PbSi$_{53}$ in F$\bar{4}$3m was studied in HSE, where its ρ equals 2.56 g/cm3 and its decomposition energy ΔE$_{d}$ (compound minus competing phases) equals 27 meV/atom.

Within r2SCAN+rVV10, Na$_{4}$Ge$_{2}$Se$_{5}$ in P$\bar{1}$ is found to have an incompressibility of 27 GPa.